Simulation summary

When perovskite LaLuO3 (uniaxially strained by +1% along [001]) is calculated with MACE-MPA-0+D3(BJ) (machine-learned potential), the energy relative to the unstrained structure is 0.820 meV atom⁻¹ and the uniaxial stress (tension positive) is 1.842 GPa.